DFT results

HfNi<sub>12</sub>Al<sub>3</sub> (P4/mmm), Ag replacing Ni (AgNi) (site 3 of 5), x_Ag = 4.17% by DFT-PBEsol => N(E) within ~0.4 eV of E<sub>F</sub> 0.883 states/eV per atom, spin polarization P close to the Fermi level -13.97 %, net spin magnetic moment per cell 2.468 μB, maximum site-projected spin moment 0.238 μB